orthorhombic HfZrTi₂Si₈ in C222, No. 21 (applied [100]–[001] shear of +2.4%) was studied in LAK, where its DOS near E_F (about ±0.4 eV) equals 0.307 states/eV per atom.

monoclinic ordered W₀.₃₇₅Mo₀.₆₂₅N in Cm, No. 8 ((001) plane strained biaxially by +1%) was studied in DFT-r2SCAN, where its DOS near E_F (about ±0.4 eV) equals 0.338 states/eV per atom, its strain energy per atom equals 3.519 meV per atom and its ⟨σ_∥⟩ (tension positive) equals 5.603 GPa.

Nb3WO8 in Cmmm (-2% biaxial strain in the (010) plane) was studied in DFT (LDA), where its DOS near E_F (about ±0.4 eV) equals 0.432 states/eV per atom.

NaFeMnO4 in Imma (-0.75% uniaxial strain along [001]) was studied in DFT-PBE, where its DOS near E_F (about ±0.4 eV) equals 0.359 states/eV per atom, its spin polarization near the Fermi level equals -8.84 %, its largest on-site spin moment equals 3.834 Bohr magnetons, its strain energy per atom equals 0.118 meV per atom and its σ_uniaxial (tensile > 0) equals -0.537 GPa.

Within PBE+D3(BJ), In3Cu5O4 in Cm (at 7.5 GPa) (remark: doubtful) is found to have a DOS near E_F (about ±0.4 eV) of 0.180 states/eV per atom.

orthorhombic WRe₃O₁₂ in Pmm2, No. 25 (+1.6% strain applied along the [100] axis) was studied in DFT (LDA) (remark: doubtful), where its DOS near E_F (about ±0.4 eV) equals 0.360 states/eV per atom.

trigonal ordered ZrSe₀.₅Te₁.₅ in P3m1, No. 156 (P3m1 site ordering, fraction of unlike pairs = 20%) was studied in DFT (LDA), where its DOS near E_F (about ±0.4 eV) equals 0.482 states/eV per atom.

orthorhombic RuCo₃Si₈ in Cmmm, No. 65 was studied in DFT-PBEsol, where its DOS near E_F (about ±0.4 eV) equals 0.397 states/eV per atom.

TaNb5N6 in P-62m (+1.6% biaxial strain in the (0001) plane) was studied in AM05, where its DOS near E_F (about ±0.4 eV) equals 0.227 states/eV per atom.

Within rSCAN, rhombohedral Sn₄S₄SeTe₃ in R3m, No. 160 is found to have a DOS near E_F (about ±0.4 eV) of 0.225 states/eV per atom.

Within DFT-PBEsol, monoclinic WHf₂SnS₈ in C2/m, No. 12 is found to have a DOS near E_F (about ±0.4 eV) of 0.327 states/eV per atom.

orthorhombic Hf₃Ni₂Si₃ in Cmcm, No. 63 was studied in DFT (LDA), where its DOS near E_F (about ±0.4 eV) equals 0.482 states/eV per atom.

trigonal TaSiC₂ in P3m1, No. 156 ((0001) plane strained biaxially by +1%) was studied in DFT-PBE, where its DOS near E_F (about ±0.4 eV) equals 0.332 states/eV per atom, its strain energy per atom equals 2.961 meV per atom and its ⟨σ_∥⟩ (tension positive) equals 3.910 GPa.

Within optB86b-vdW, hexagonal VSeS in P6̄m2, No. 187 (lattice parameters set to WSeS values) is found to have a DOS near E_F (about ±0.4 eV) of 0.522 states/eV per atom, a spin polarization near the Fermi level of -11.31 % and a largest on-site spin moment of 0.785 Bohr magnetons.

Within revPBE, Chevrel-phase LiMo₆Se₈ is found to have a DOS near E_F (about ±0.4 eV) of 0.551 states/eV per atom.

Within RPBE, rhombohedral CoCu₅Sn₆ in R3̄, No. 148 (biaxially strained by +3% in the (0001) plane, cell otherwise fixed) is found to have a DOS near E_F (about ±0.4 eV) of 0.517 states/eV per atom.

Within DFT (LDA), cubic manganese disulfide (MnS₂) in Fd3̄m, No. 227 is found to have a DOS near E_F (about ±0.4 eV) of 0.459 states/eV per atom, a spin polarization near the Fermi level of -10.08 % and a largest on-site spin moment of 2.625 Bohr magnetons. When MnS2 (Pa-3) is measured, the ordered moment is 5 μB (for Mn, 4.2 K).

Within DFT-r2SCAN, SnPbGa2P2As2 in Cm is found to have a DOS near E_F (about ±0.4 eV) of 0.303 states/eV per atom.

Within PBE+D3(BJ), B2NP in P3m1 is found to have a DOS near E_F (about ±0.4 eV) of 0.217 states/eV per atom.

monoclinic Ta₂NbC₃ in C2/m, No. 12 was studied in DFT-PBE, where its DOS near E_F (about ±0.4 eV) equals 0.333 states/eV per atom.

Within r2SCAN+rVV10, Sn4Si4C5Ge3 in P3m1 (at 6 GPa) is found to have a DOS near E_F (about ±0.4 eV) of 0.144 states/eV per atom.

hexagonal CaCdMg₁₀ in P6/mmm, No. 191 was studied in DFT (LDA) (remark: doubtful), where its DOS near E_F (about ±0.4 eV) equals 0.475 states/eV per atom.

Within DFT-r2SCAN, orthorhombic Ta₃CB₂ in Amm2, No. 38 is found to have a DOS near E_F (about ±0.4 eV) of 0.360 states/eV per atom.

orthorhombic ZnMnTe₂ in Pmmm, No. 47 (lattice parameters set to CdMnTe₂ values) was studied in DFT-PBE, where its DOS near E_F (about ±0.4 eV) equals 0.284 states/eV per atom and its largest on-site spin moment equals 4.085 Bohr magnetons.

orthorhombic TaTi₂VO₈ in Pmmm, No. 47 was studied in DFT-r2SCAN, where its DOS near E_F (about ±0.4 eV) equals 0.314 states/eV per atom, its spin polarization near the Fermi level equals 69.80 % and its largest on-site spin moment equals 1.591 Bohr magnetons.

Within revTPSS, trigonal Ga₆N₃P₂As in P3m1, No. 156 is found to have a DOS near E_F (about ±0.4 eV) of 0.073 states/eV per atom.

Within rev-vdW-DF2, MgFe3Se4 in P-4m2 (spins alternating (110) planes) is found to have a DOS near E_F (about ±0.4 eV) of 0.664 states/eV per atom, a largest on-site spin moment of 2.817 Bohr magnetons and an energy relative to the ferromagnetically initialized state of -109.1 meV per Fe atom.

Within DFT (LDA), trigonal Ag₂AuSn in P3m1, No. 156 (at a pressure of 8 GPa) is found to have a DOS near E_F (about ±0.4 eV) of 0.304 states/eV per atom.

TaNb5CN5 in P3m1 was studied in DFT-PBE, where its DOS near E_F (about ±0.4 eV) equals 0.439 states/eV per atom.

Within DFT (LDA), Cd2SnGeAs4 in P1 is found to have a DOS near E_F (about ±0.4 eV) of 0.174 states/eV per atom and a relative energy vs. I4̄ ordering of 55.84 meV per atom.

Within DFT-PBEsol, tetragonal CrRe₂O₉ in P4/mmm, No. 123 (lattice parameters set to WRe₂O₉ values) (remark: doubtful) is found to have a DOS near E_F (about ±0.4 eV) of 0.256 states/eV per atom.

orthorhombic Ti₃MoAl₈ in Imm2, No. 44 ((001) plane strained biaxially by +1.5%) was studied in DFT-PBE, where its DOS near E_F (about ±0.4 eV) equals 0.568 states/eV per atom.